First-principles data

Compound; Symmetry; Case; Functional; Remark; Energy relative to the unstrained cell [meV/atom]; Mean in-plane stress, positive in tension [GPa]
AgCuAl2; P2/m; under biaxial strain of +2.4% in the (001) plane, other dimensions fixed; PET-OMAD-S (machine-learned potential); -; 11.17; 4.606
ordered Ge0.25Si0.75; R3m; under biaxial strain of +0.75% in the (0001) plane; GFN1-xTB (tight binding); -; 1.313; 1.239
CdSnO3; R32; under biaxial strain of -1.6% in the (11-20) plane; GGA-PBEsol; -; 4.430; -3.268
Mn3GaN; P4/mmm; under biaxial strain of +3% in the (001) plane, other dimensions fixed; MACE-MPA-0 (machine-learned potential); not the ground state; 17.58; 7.970